Crystal & Space group & Theory & Result \\
\hline
Fm-3m Cu(110) on R3c Ag3AsSe3(11-20) & - & r2SCAN+rVV10 & shortest distance across 2.35 Å; interface dipole -0.0130 eV \\
orthorhombic Ag$_{2}$SiO$_{3}$(001)/cubic Si(110) & - & r2SCAN+rVV10 & work of separation 2.79 J/m²; shortest distance across 1.66 Å; interface dipole -0.936 eV \\
Sr$_{4}$As$_{2}$O & I4/mmm & r2SCAN+rVV10 & net moment 0.00 μB per atom \\
tetragonal Ta$_{2}$Si(112)/fluorite-type NiSi$_{2}$(111) & - & r2SCAN+rVV10 & work of separation 3.50 J/m²; shortest distance across 2.37 Å; contact potential -0.838 eV \\